Crystal & Symmetry & System & Method & Calculated VBM–CBM gap [eV] & measured \\
\hline
HfW3C2N2 & C2/m & - & HISS & 0.00 & - \\
Ag7Ge & Fm-3m & +1% biaxial strain in the (001) plane, other dimensions held & r2SCAN & 0.00 & - \\
Rb2CaMgSb2 & Ima2 & - & PBE0 & 2.48 & - \\
A15 V3Si & Pm-3n & - & LDA (VWN) & 0.00 & band gap = 0 eV (a metal, no gap) \\
Ir12Co2Ru & I4/m & - & PBEsol+DMFT & 0.00 & - \\
body-centered tetragonal niobium dioxide & I4_1/a & (001) in-plane biaxial strain of +1% & optB86b-vdW & 0.30 & unstrained NbO2 (I41/a): band gap = 0.88 eV \\
LaIrIn2 & Cmcm & - & HISS & 0.00 & - \\
NbMoCu3Al3 & Pmm2 & +2.4% strain along [001], no Poisson relaxation & r2SCAN & 0.00 & - \\
tungsten diselenide & P-6m2 & P = 1.5 GPa & HSEsol & 1.44 & WSe2 (2H) at ambient pressure: band gap = 1.2 eV (bulk) \\
La2Mn4RhB4 & Fmmm & - & AM05 & 0.00 & - \\
HgInGa4Se8 & P-42m & - & BEEF-vdW & 0.00 & - \\
iron(II) sulfide & P6_3/mmc & cell parameters taken from VS & PBEsol & 0.00 & unstrained FeS (phase not stated): band gap = 0.1 eV \\